ωB97M-V/SMD//B3LYP-D4 predicts that transition state 4 for hydrolytic Si-O bond scission in Si(OH)<sub>2</sub>F-OSiH<sub>3</sub>, a cluster model of SiO<sub>2</sub>, in water (2 further explicit waters, in pure water, associative path; at this point: Si-O breaks) has a Si-O Wiberg bond order (bond to the leaving group) of 0.24, an intrinsic atomic orbital charge on the central Si of 1.95 e and an intrinsic atomic orbital charge on the leaving O of -0.87 e.
PBEsol on HSE06 geometries predicts that the complex formed by a Cu interstitial defect and Lu incorporated on the Hf sublattice (Cu<sub>i</sub>–Lu<sub>Hf</sub>) in monoclinic hafnium oxide (P2<sub>1</sub>/c) (charge -1, spin 1/2, about C1 symmetry, nucleus: Cu with 4 O at 1.96 to 2.34 Å, 3 Hf at 2.59 to 2.74 Å and 1 Lu at 2.64 Å, part of the defect and with the most spin) (remark: transition-metal guests' couplings missed their lab check; this charge is never the stable one) has an isotropic ⁶³Cu hyperfine coupling a of 1873 MHz and an axial ⁶³Cu hyperfine coupling b (A∥ = a + 2b) of 37.4 MHz.
r2SCAN+rVV10 gives the reaction B-C + CH3OH → B-OCH3 + H-C of one molecule with one B-C bond in amorphous SiBCN (hydrogen content 8 at.%, cell composition Si<sub>28</sub>B<sub>24</sub>N<sub>54</sub>C<sub>8</sub>H<sub>10</sub>) (at one 1.64 Å bond picked for a low transition state, with the attacked B bonded to 1 N and 2 C, and the leaving C to 2 B and 2 Si at angles of 91°, 117° and 121° to the bond, in the product) (remark: the glass is a bond-switching model; the molecule splits at another bond first) a distance from the attacked B to the leaving C of 3.01 Å, a distance from the attacked B to the molecule's O of 1.37 Å, a distance from the molecule's O to the transferred H of 2.55 Å and a distance from the leaving C to the transferred H of 1.10 Å.
ωB97M-V//ωB97X-D3(BJ) gives gaseous Re(CH3N(CH3)NH)Cl4 (remark: the singlet is spin-contaminated, so the true gap may be twice this; strong spin-orbit coupling is left out) an energy of the singlet relative to the triplet of 55.5 kJ/mol.
HSE06+rVV10 on r2SCAN+rVV10 geometries gives a lone Ca atom on free-standing trigonal-prismatic (1H) monolayer MoS<sub>2</sub> with two O replacing the stacked S pair of one column (remark: not checked against measurements; assumes that the spin changes freely) a barrier to pass through the sheet from where it lands of 5.35 eV.
optB86b-vdW on r2SCAN geometries gives migration of the Pt interstitial in palladium silicide (P-62m) (remark: not checked against measurements; the whole cell distorts, so it may depend on the cell's size) a migration barrier (in all three dimensions) of 1.60 eV, a solution energy at the highest saddle (against bulk Pt) of 1.93 eV and a migration barrier as a true interstitial, never resting on a host atom's site of 2.34 eV.
HSE06 on r2SCAN geometries gives a Zn atom (bonded to 4 O; 2.75 Å from the defect) at interstitial H (charge -1; as a hydroxyl; nearest metals Zn at 2.3 Å, Zn at 2.4 Å, Zn at 2.4 Å, In at 2.7 Å and Zn at 2.8 Å) in amorphous In-Zn mixed oxide with a molar In-to-Zn ratio of 1:3 (remark: such values missed their lab check; a learned potential made the glass; it may ionize in a larger cell; metals trap two of the electrons, and in HSE06 such forms are almost never as stable as charge +1; includes a lasting rearrangement of the glass) a quadrupole coupling C_Q of ⁶⁷Zn of -7.3 MHz.
optB88-vdW//rev-vdW-DF2 predicts that the surface reaction RuCl2(CO)3_ads → RuCl(CO)3_ads + Cl_ads on Ru(0001) with 3.9 × 10¹⁴ cm⁻² of preadsorbed Cl (surface cell area 1.02 nm²) (remark: the same calculation in rev-vdW-DF2 missed its lab check on clean surfaces' barriers; any barrier to entering the layer is left out) has an energy of the transition state relative to the gas-phase reactant of -3.82 eV.
r2SCAN on HSE06 geometries gives Re incorporated on the Ti sublattice (ReTi) in antiferrodistortive strontium titanate (charge 0, spin 3/2, about C4h symmetry, nucleus: Ti with 6 O at 1.93 to 1.96 Å, 3.92 Å from the atom with the most spin, mean of 6 alike) (remark: some of the distortion may be the host's own) a net spin on the atom (in its Voronoi cell) of 0.061 electrons.
r2SCAN ΔSCF on r2SCAN+rVV10 geometries gives an Al atom (in C4H10AlO; bonded to O and C, and to 2 N of the surface) of the adsorbed product of the step N-H* + AlMe2(OiPr) → N-AlMe(OiPr)* + CH4 on α-cristobalite SiO2(101) with 4.9 NH2 per nm² (coverage 0.61 per nm²) (remark: not checked against measurements; one of several forms of this termination; the surface is metastable, as it has a lower form; the product may have lower forms) a core-level Al 2p3/2 binding-energy shift (relative to Al bonded to O and 2 C in gaseous AlMe2(OiPr)) of -1.85 eV, an initial-state part of the Al 2p3/2 shift (relative to Al bonded to O and 2 C in gaseous AlMe2(OiPr)) of -1.01 eV and a final-state (screening) part of the Al 2p3/2 shift (relative to Al bonded to O and 2 C in gaseous AlMe2(OiPr)) of -0.84 eV.
r2SCAN gives the complex formed by a H interstitial defect and a Ga vacancy (H<sub>i</sub>–V<sub>Ga</sub>) in β-gallium oxide (on the Ga site with 4 O neighbours at a mean 1.84 Å, net spin 1 μB at charge +1 and 2 μB at charge 0, in a metastable form at charge +1) (remark: may be a broken-symmetry spin state; one charge is never the lowest (negative U); the spin is unsure; such values missed their lab check) an effective phonon energy (charge +1, along the +1/0 configuration coordinate) of 33 meV, a relaxation energy (charge 0, from the geometry of charge +1) of 0.90 eV, a Huang Rhys factor (charge 0, from the geometry of charge +1) of 20, an effective phonon energy (charge 0, along the +1/0 configuration coordinate) of 37 meV and an emission width at 0 K (electron capture at charge +1) of 0.45 eV.
HSE06 on r2SCAN geometries gives an O atom (bonded to 2 Ga and 1 Zn at 1.83 to 2.06 Å) in amorphous In-Ga-Zn-O (In:Ga:Zn = 3:2:1) (defect-free, quenched sample 7) (remark: such values missed their lab check; a learned potential made the glass; the sign means little, as η is near 1) a quadrupole coupling C_Q of ¹⁷O of 3.56 MHz.
r2SCAN gives a Ga atom (bonded to 5 O at 1.84 to 2.07 Å) in amorphous In-Ga mixed oxide with a molar In-to-Ga ratio of 1:2 (defect-free, quenched sample 5) (remark: such values missed their lab check; a learned potential made the glass; the sign means little, as η is near 1) a quadrupole coupling C_Q of ⁷¹Ga of -15.3 MHz and a field-gradient asymmetry η of 0.92.
transition-state theory on rev-vdW-DF2//r2SCAN+rVV10 predicts that the reaction O-H* + TaCl5 → O-TaCl4* + HCl (first ligand exchange) on hydroxylated m-ZrO<sub>2</sub>(001) surface with 7.5 nm⁻² of bridging OH (1.07 nm² cell) (remark: r2SCAN+rVV10 missed its lab check on barriers; a higher saddle may lie on the way; a lower path may exist; the products lie above the transition state; the saddle may be that of another motion) has a log10 of the rate constant of crossing the barrier in s⁻¹ (from an intermediate, 100 °C) of -3.1, a log10 of the rate constant of crossing the barrier in s⁻¹ (from an intermediate, 200 °C) of 0.5, a log10 of the rate constant of crossing the barrier in s⁻¹ (from an intermediate, 300 °C) of 2.9 and a log10 of the rate constant of crossing the barrier in s⁻¹ (from an intermediate, 400 °C) of 4.5.
TASK gives an interstitial H defect in the near-interface region of model 2 of the SiO<sub>2</sub>/Si(001) stack (1.1 Å into the Si from interface 1, bonded to 2 Si at charge +1, bonded to 1 Si at charge -1) (remark: one site in one model; includes a wider rearrangement of the stack; its depth differs with its charge; the same calculation in HSE06 missed its lab check) a transition level above valence band of Si (+1/-1) of 0.61 eV.
rev-vdW-DF2 predicts that cyclo[C(CH2CH3)CH2CH2CHCH] adsorbed on Ir(100) has a net Bader charge on the adsorbate of -0.11 e, a work function change on adsorption (one adsorbate per 1.19 nm²) of -0.98 eV and a highest harmonic wavenumber of the adsorbate of 3006 cm-1.
optB86b-vdW on r2SCAN geometries predicts that Hf on Si's site in Ni2Si (Pnma) (rich limits set by the pure elements or spontaneous vacancies, ignoring other compounds) (remark: not checked against measurements) has a solution energy (Ni-rich, Hf from bulk Hf) of -0.74 eV and a solution energy (Si-rich, Hf from bulk Hf) of 0.87 eV.
LAK on r2SCAN geometries gives a Zn atom (bonded to 5 O; 3.42 Å from the defect) at interstitial H (charge +1; as a hydroxyl; nearest metals Zn at 2.5 Å, Zn at 2.5 Å, Zn at 2.6 Å, Zn at 2.8 Å and Zn at 2.9 Å) in amorphous Ga-Zn mixed oxide with a molar Ga-to-Zn ratio of 1:5 (remark: such values missed their lab check; a learned potential made the glass; includes a lasting rearrangement of the glass; the sign means little, as η is near 1) a quadrupole coupling C_Q of ⁶⁷Zn of -24.5 MHz.
RPBE on rescaled r2SCAN geometries gives an extra Cl atom in amorphous TiSi (mean over cells, without zero-point energy) (remark: not checked against measurements; a site's energy may be too low, if the glass itself settled; a most stable site has a host atom moved to another place, and a lower one may have been missed; one hop may have a higher saddle; a saddle's energy may be too low, if the glass itself settled; an unconverged hop may be higher; for H in metallic glasses such barriers are mostly above the measured ones; a learned potential made the glass) an activation energy of diffusion of 2.43 eV.
PBEsol on HSE06 geometries gives the complex formed by Sc incorporated on the Al sublattice and Ca incorporated on the Al sublattice (ScAl–CaAl) in wurtzite aluminum nitride (P6<sub>3</sub>mc) (charge 0, spin 1/2, about C1 symmetry, nucleus: N with 3 Al at 1.90 to 1.93 Å and 1 Ca at 2.23 Å, with the most spin) an isotropic ¹⁴N hyperfine coupling a of 15.0 MHz, an axial ¹⁴N hyperfine coupling b (A∥ = a + 2b) of 25.4 MHz, a quadrupole coupling eQVzz/h of ¹⁴N of 3.28 MHz and a net spin on the atom (in its Voronoi cell) of 0.539 electrons.
r2SCAN ΔSCF on HSE06 geometries predicts that an In atom (bonded to 5 O at 2.00 to 2.28 Å; 3.6 Å from the defect's centre; 2.9 Å into the amorphous In3GaZn2O8 from the interface) at N on O's site with added H (charge +5; spin moment 1 μB; 1.8 Å into the amorphous In3GaZn2O8 from the interface) in a stack of amorphous HfO<sub>2</sub> on an amorphous In<sub>3</sub>GaZn<sub>2</sub>O<sub>8</sub> substrate (remark: atoms' shifts narrowly missed their lab check; one small model of the interface; the mean of any spin-split line; includes a wider rearrangement of the stack; atoms move off their sites) has a core-level In 3d binding-energy shift (relative to the same atom without the defect) of 1.03 eV.
r2SCAN ΔSCF on r2SCAN+rVV10 geometries gives a surface Ga atom (bonded to 3 N, and to F of the adsorbate; 0.1 Å below the adsorbate-free surface's top heavy atom) beside intact adsorbed MoF6 on bare GaN(10-10) (coverage 1.01 per nm²) (remark: its lab check passed, but had no case like this) a core-level Ga 2p3/2 binding-energy shift (relative to the substrate's own line) of 0.46 eV, an initial-state part of the Ga 2p3/2 shift (relative to the substrate's own line) of 0.17 eV and a final-state (screening) part of the Ga 2p3/2 shift (relative to the substrate's own line) of 0.29 eV.
r2SCAN+rVV10 gives the etch step (*Ge)GeHF2 + HF(g) → *GeH + GeHF3(g) (HF breaking the last Ge-Ge back bond) on Ge(111):H (1 H per top Ge) (1.25 nm² cell) a Ge-F distance at the transition state (a bond that the reaction forms) of 2.00 Å, a Ge-H distance at the transition state (a bond that the reaction forms) of 1.79 Å, a F-H distance at the transition state (a bond that the reaction breaks) of 1.34 Å, a Ge-Ge distance at the transition state (a bond that the reaction breaks) of 2.77 Å and a lower bound on the transition state's imaginary frequency of 967 cm-1.
r2SCAN+rVV10 gives ZrO<sub>2</sub> (polar orthorhombic Pca2₁) doped with Lu on 6.25% of the cation sublattice and charge-balanced by vacancies on 1.56% of O sites ((111) film at +2% biaxial strain, one quasi-random Zr30Lu2O63 cell, uniform polarization reversal through the tetragonal structure) (remark: the tetragonal structure is distorted) a mean travel of the anions relative to the cations of 0.482 Å and an effective charge of an anion over its travel of -1.96 e.